Calculated properties

Calculations on F4 In2 K1 Tl1 [Pm] with MS0 (remark: doubtful: the cell and its end members may not have kept one structure) yield an excess enthalpy over a mechanical mixture of Pm KTl₃F₄ and Pm KIn₃F₄ of -14.65 meV atom⁻¹. Calculations on KTl2InF4 [Pm] with HISS+SOC (remark: doubtful: it includes the strain energy of another functional's geometry) yield an excess enthalpy over a mechanical mixture of Pm KTl₃F₄ and Pm KIn₃F₄ of -12.89 meV atom⁻¹.